Computed values

Fe2Co [Fmmm] by LDA → magnetic moment per atom 2.2 μB/atom
RbFe2Bi2 [I4/mmm] by PBE → magnetic moment per atom 0.9 μB/atom
Fe2CoPt [Immm], (010) surface, 6.4 Å film by PBE → magnetic moment per atom 2.0 μB/atom
ordered CrI2.5Br0.5, nanosheet by PBEsol → magnetic moment per atom 0.8 μB/atom
Fe2CoMn (110) [P4/mmm], 5.9 Å thick film by r²SCAN → magnetic moment per atom 2.7 μB/atom
iron monoboride (FeB), slab cut parallel to the (001) plane, ≈8-Å-thick layer by revPBE → magnetic moment per atom 0.8 μB/atom
Y2Mn2AlSb [Amm2], (010) surface, 7.9 Å film by r²SCAN → magnetic moment per atom 1.0 μB/atom
protactinium tetrabromide (PaBr4) [I4_1/amd], (101)-oriented surface, 5.9 Å thick film by r²SCAN → magnetic moment per atom 0.2 μB/atom
MnFe2CoNi2 (001) [P2/m], 18.3 Å thick film by WC → magnetic moment per atom 2.0 μB/atom
hexagonal strontium manganite [P6_3/mmc] by r²SCANh (remark: not the ground state) → magnetic moment per atom 0.6 μB/atom
NiPt [P-6m2] by vdW-DF-cx → magnetic moment per atom 0.5 μB/atom; vs expt.: NiPt (disordered, Fm-3m): saturation moment per atom = 0.25 μB (disordered, vibrating sample magnetometer)
nickel disilicide (NiSi2), slab cut parallel to the (111) plane, thickness ≈ 12 Å, V substituted for the outermost Si by WC → magnetic moment per atom 0.2 μB/atom